reaction Ru(cymene)(chd)(g) + 32 O3(g) → Ru(s) + 16 CO2(g) + 11 H2(g) + 32 O2(g), chd: 1,3-cyclohexadiene, cymene: p-cymene by r2SCAN+rVV10//rev-vdW-DF2 (remark: this method missed its lab check, putting depositions too far uphill) -> electronic reaction energy -117.92 eV, reaction free energy with each gas at 1 bar (200 °C) -136.31 eV, reaction free energy with each gas at 1 bar (300 °C) -139.84 eV, reaction free energy with each gas at 1 bar (400 °C) -143.34 eV
reaction Mo(N(CH3)2)4(g) + 7/4 CH3OH(g) → Mo(s) + HN(CH3)2(g) + 7/4 CO(g) + 3/2 N2(g) + 6 CH4(g) by r2SCAN+rVV10//rev-vdW-DF2 (remark: this method missed its lab check, putting depositions too far uphill) -> electronic reaction energy -2.01 eV, reaction free energy with each gas at 1 bar (200 °C) -7.59 eV, reaction free energy with each gas at 1 bar (300 °C) -8.63 eV, reaction free energy with each gas at 1 bar (400 °C) -9.65 eV
reaction 1/2 [RhCl3]2(g) + SiH3CH3(g) → Rh(s) + SiCl3CH3(g) + 3/2 H2(g) by rev-vdW-DF2 (remark: this method missed its lab check, putting depositions too far uphill) -> electronic reaction energy -4.32 eV, reaction free energy with each gas at 1 bar (200 °C) -4.73 eV, reaction free energy with each gas at 1 bar (300 °C) -4.80 eV, reaction free energy with each gas at 1 bar (400 °C) -4.88 eV